formula, case, method, remark, result
CaMgSi2O6 in the amorphous state, "reaction Ca-O + HF → Ca-F + H-O of one molecule with one Ca-O bond, one 2.36 Å bond taken as typical, Ca (attacked, 6 O neighbours) and O (leaving, 1 Si, 1 Mg and 1 Ca neighbours at 104° and 129° to the bond)", r2SCAN on r2SCAN+rVV10 geometries, "barely checked against measurements; a learned potential made the glass; other bonds change too; probably about 0.2 eV too low, to judge by coupled cluster on molecules; the search is unsure in glasses with a metal; the attacked bond doesn't fully break", transition-state energy (relative to the free gas and the empty glass) 0.29 eV; activation barrier (from the molecule's lowest state beside the bond) 0.80 eV
SrTiO3 in the amorphous state, "reaction Ti-O + NH3 → Ti-NH2 + H-O of one molecule with one Ti-O bond, arithmetic mean across 3 typical bonds", r2SCAN+rVV10, "barely checked against measurements; a learned potential made the glass; probably about 0.2 eV too low, to judge by coupled cluster on molecules; the search is unsure in glasses with a metal; at some sites the attacked bond doesn't fully break", transition-state energy (relative to the free gas and the empty glass) 1.85 eV
"a-SiOₓ (x = 1.75, Si40O70 model)", "reaction Si-O + HBr → Si-Br + H-O of one molecule with one Si-O bond, lowest value found among bonds of this type", rev-vdW-DF2 on r2SCAN+rVV10 geometries, "barely checked against measurements; the glass is a bond-switching model; probably about 0.2 eV too low, to judge by coupled cluster on molecules", transition-state energy (relative to the free gas and the empty glass) 0.31 eV
"SiOCN glass (H atomic fraction 11%, model stoichiometry Si40O40N18C10H14)", "reaction Si-C + HBr → Si-Br + H-C of one molecule with one Si-C bond, arithmetic mean across 3 typical bonds", rev-vdW-DF2 on r2SCAN+rVV10 geometries, "barely checked against measurements; the glass is a bond-switching model; probably about 0.2 eV too low, to judge by coupled cluster on molecules; many such bonds gave no path; at some sites a higher saddle may lie on the way", transition-state energy (relative to the free gas and the empty glass) 1.89 eV; activation barrier (from the molecule's lowest state beside the bond) 2.47 eV
As2Se3 in the amorphous state, "reaction As-Se + NH3 → As-NH2 + H-Se of one molecule with one As-Se bond, one scissile bond of 2.46 Å selected for a low-lying transition state, with 3 Se around the target As and 2 As around the leaving Se, whose other bond is at 91° to it", r2SCAN on r2SCAN+rVV10 geometries, "barely checked against measurements; a learned potential made the glass; probably about 0.2 eV too low, to judge by coupled cluster on molecules", transition-state energy (relative to the free gas and the empty glass) 0.94 eV; activation barrier (from the molecule's lowest state beside the bond) 0.99 eV
amorphous GeSe, "reaction Ge-Se + H2O → Ge-OH + H-Se of one molecule with one Ge-Se bond, mean over 2 typical bonds", r2SCAN on r2SCAN+rVV10 geometries, "barely checked against measurements; a learned potential made the glass; probably about 0.2 eV too low, to judge by coupled cluster on molecules; many such bonds gave no path", transition-state energy (relative to the free gas and the empty glass) 1.70 eV
GeS2 in the amorphous state, "reaction Ge-S + HBr → Ge-Br + H-S of one molecule with one Ge-S bond, for one representative 2.27 Å Ge–S bond, attacked Ge coordinated by 4 S, leaving S by 2 Ge, Ge–S–Ge angle 82°", PBE0-D3(BJ) on r2SCAN+rVV10 geometries, "barely checked against measurements; a learned potential made the glass; probably about 0.2 eV too low, to judge by coupled cluster on molecules", transition-state energy (relative to the free gas and the empty glass) 0.75 eV; activation barrier (from the molecule's lowest state beside the bond) 1.17 eV
β-Si3N4(0001) with 6.0 NH2 and 6.0 NH per nm², "etch step (*N)TiF3 + HCl(g) → *NH + TiClF3(g) (HCl breaking the last Ti-N back bond; once the site has reacted with 2 HF; Ti in place of the reacting Si atom; the site also has a dative bond to *NH; the site also has a dative bond to *NH2), 1.50 nm² cell", r2SCAN+rVV10, this method missed its lab check on barriers; a higher saddle may lie on the way; a lower path may exist; the reference surface relaxed to a lower form, transition-state energy (relative to the separated reactants) 2.96 eV; reverse barrier (from the adsorbed products) 3.20 eV
"SiBCN glass (H atomic fraction 8%, model stoichiometry Si28B24N54C8H10)", "reaction B-C + CH3OH → B-OCH3 + H-C of one molecule with one B-C bond, for a single 1.65 Å bond selected for its low transition-state energy, attacked B coordinated by 2 N and 1 C, leaving C by 3 B and 1 Si at 103°, 113° and 117° to that bond", r2SCAN on r2SCAN+rVV10 geometries, "barely checked against measurements; the glass is a bond-switching model; this glass's gap and easiest reactions may be those of defects; probably about 0.2 eV too low, to judge by coupled cluster on molecules", transition-state energy (relative to the free gas and the empty glass) 1.27 eV; activation barrier (from the molecule's lowest state beside the bond) 1.54 eV
HfSiO4 in the amorphous state, "reaction Si-O + HBr → Si-Br + H-O of one molecule with one Si-O bond, for one representative 1.62 Å Si–O bond, attacked Si coordinated by 4 O, leaving O by 2 Si, Si–O–Si angle 138°", r2SCAN+rVV10, "barely checked against measurements; a learned potential made the glass; probably about 0.2 eV too low, to judge by coupled cluster on molecules; the search is unsure in glasses with a metal", transition-state energy (relative to the free gas and the empty glass) 2.05 eV; activation barrier (from the molecule's lowest state beside the bond) 1.87 eV
Si2N2O in the amorphous state, "reaction Si-O + H2S → Si-SH + H-O of one molecule with one Si-O bond, attack at the Si of one SiO3N1 unit, 1.63 Å bond picked for low saddle-point energy, leaving O shared by 2 Si with a bridging angle of 122°", r2SCAN on r2SCAN+rVV10 geometries, "barely checked against measurements; a learned potential made the glass; probably about 0.2 eV too low, to judge by coupled cluster on molecules; the attacked bond doesn't fully break", transition-state energy (relative to the free gas and the empty glass) 1.62 eV; activation barrier (from the molecule's lowest state beside the bond) 1.14 eV
amorphous silicon oxycarbide with 9% C and no H (modelled as Si42C10O64), "reaction Si-O + H2S → Si-SH + H-O of one molecule with one Si-O bond, at one 1.68 Å bond picked for a low transition state, with the attacked Si bonded to 3 O and 1 C, and the leaving O to 2 Si at an angle of 125° to the bond", r2SCAN+rVV10, "barely checked against measurements; the glass is a bond-switching model; probably about 0.2 eV too low, to judge by coupled cluster on molecules", transition-state energy (relative to the free gas and the empty glass) 0.45 eV; activation barrier (from the molecule's lowest state beside the bond) 0.94 eV
hydroxylated anatase TiO2(001) surface with a terminal OH density of 4.7 nm⁻², "reaction O-H* + SiH2Cl2 → O-SiH2Cl* + HCl (first ligand exchange), A = 1.28 nm² per surface cell", rev-vdW-DF2//r2SCAN+rVV10, r2SCAN+rVV10 missed its lab check on barriers; other bonds change too; the saddle covers only part of the step, "transition-state energy (relative to the separated reactants) 0.09 eV; overall barrier (largest rise from any state to a later one, desorption included) 0.58 eV"
"OH-terminated α-cristobalite SiO2(101), 4.9 single SiOH/nm²", "reaction O-Co(EtCp)* + H2O → O-Co(OH)* + EtCpH (co-reactant's ligand exchange; following O-H* + Co(EtCp)2 → O-Co(EtCp)* + EtCpH; the grafted Co is bonded to one O and one OH of the surface), A = 1.63 nm² per surface cell", r2SCAN+rVV10, this method missed its lab check on barriers; a spin crossing wasn't calculated, transition-state energy (relative to the separated reactants) 0.18 eV; reverse barrier (from the adsorbed products) 0.63 eV
WO3 in the amorphous state, "reaction W-O + H2 → W-H + H-O of one molecule with one W-O bond, for one representative 1.83 Å W–O bond, attacked W coordinated by 6 O, leaving O by 2 W, W–O–W angle 112°", PBE0-D3(BJ) on r2SCAN+rVV10 geometries, "barely checked against measurements; a learned potential made the glass; its cells are open ones, with large voids; probably about 0.2 eV too low, to judge by coupled cluster on molecules; the search is unsure in glasses with a metal; reducing the cations instead may be far more favourable; the attacked bond doesn't fully break", transition-state energy (relative to the free gas and the empty glass) 1.63 eV; activation barrier (from the molecule's lowest state beside the bond) 1.75 eV
Al2SiO5 in the amorphous state, "reaction Al-O + HCl → Al-Cl + H-O of one molecule with one Al-O bond, lowest value found among bonds of this type", rev-vdW-DF2 on r2SCAN+rVV10 geometries, "barely checked against measurements; a learned potential made the glass; probably about 0.2 eV too low, to judge by coupled cluster on molecules; the search is unsure in glasses with a metal; the molecule may have easier ways to react", transition-state energy (relative to the free gas and the empty glass) -0.20 eV
Si36O75H6 model of amorphous SiO2 with a 1:6 OH-to-Si ratio, "reaction Si-OH + HBr → Si-Br + H2O of one molecule with one Si-OH bond, scission of one typical 1.61 Å bond, first shell of attacked Si: 4 O, of departing O: 1 H + 1 Si, O-centered angle involving this bond 125°", rev-vdW-DF2 on r2SCAN+rVV10 geometries, "barely checked against measurements; the glass is a bond-switching model; probably about 0.2 eV too low, to judge by coupled cluster on molecules; a higher saddle may lie on the way", transition-state energy (relative to the free gas and the empty glass) 1.13 eV; activation barrier (from the molecule's lowest state beside the bond) 1.45 eV
La2O3 in the amorphous state, "reaction La-O + H2 → La-H + H-O of one molecule with one La-O bond, arithmetic mean across 2 typical bonds", r2SCAN on r2SCAN+rVV10 geometries, "barely checked against measurements; a learned potential made the glass; probably about 0.2 eV too low, to judge by coupled cluster on molecules; the search is unsure in glasses with a metal; many such bonds gave no path; the molecule may have easier ways to react; at some sites the attacked bond doesn't fully break; the product is barely a minimum; at some sites it includes a lasting rearrangement of the glass", transition-state energy (relative to the free gas and the empty glass) 0.99 eV
"wurtzite-phase ZnO(10-10) carrying 3.0 terminal OH/nm², 3.0 bridging OH/nm² and 3.0 H2O/nm²", "reaction O-H* + Si2Cl6 → O-Si(SiCl3)Cl2* + HCl (first ligand exchange; SiCl3 = trichlorosilyl), A = 1.34 nm² per surface cell", rev-vdW-DF2//r2SCAN+rVV10, r2SCAN+rVV10 missed its lab check on barriers; a barrierless path may exist; a lower path may exist, "transition-state energy (relative to the separated reactants) -0.13 eV; reverse barrier (from an intermediate) 0.88 eV; overall barrier (largest rise from any state to a later one, desorption included) 0.40 eV"
Ta2O5 in the amorphous state, "reaction Ta-O + H2S → Ta-SH + H-O of one molecule with one Ta-O bond, one bond chosen for a low-lying TS, d(Ta–O) = 2.01 Å, ∠Ta–O–Ta = 100° and 141° from this bond, 5 O on the attacked Ta, 3 Ta on the leaving O", rev-vdW-DF2 on r2SCAN+rVV10 geometries, "barely checked against measurements; a learned potential made the glass; probably about 0.2 eV too low, to judge by coupled cluster on molecules; the search is unsure in glasses with a metal; the attacked bond doesn't fully break; the product is barely a minimum", transition-state energy (relative to the free gas and the empty glass) 0.80 eV; activation barrier (from the molecule's lowest state beside the bond) 0.77 eV
Zn2SiO4 in the amorphous state, "reaction Si-O + H2 → Si-H + H-O of one molecule with one Si-O bond, at one typical 1.61 Å bond of the attacked SiO4 unit, leaving O shared by 1 Si and 2 Zn, its other bonds at 118° and 148° to this one", rev-vdW-DF2 on r2SCAN+rVV10 geometries, "barely checked against measurements; a learned potential made the glass; other bonds change too; probably about 0.2 eV too low, to judge by coupled cluster on molecules; the search is unsure in glasses with a metal; reducing the cations instead may be far more favourable; the highest of 2 saddles; the attacked bond doesn't fully break; a higher saddle may lie on the way", transition-state energy (relative to the free gas and the empty glass) 1.79 eV; activation barrier (from the molecule's lowest state beside the bond) 1.83 eV
GeSe2 in the amorphous state, "reaction Se-Se + H2S → Se-SH + H-Se of one molecule with one Se-Se bond, one 2.35 Å bond taken as representative, with the attacked Se bonded to 1 Se and 1 Ge and the leaving Se bonded to 1 Se and 1 Ge at an angle of 94° to the bond", r2SCAN+rVV10, "barely checked against measurements; a learned potential made the glass; probably about 0.2 eV too low, to judge by coupled cluster on molecules; the highest of 2 saddles; leaves out any barrier to the bond's final parting; a higher saddle may lie on the way", transition-state energy (relative to the free gas and the empty glass) 1.19 eV; activation barrier (from the molecule's lowest state beside the bond) 1.53 eV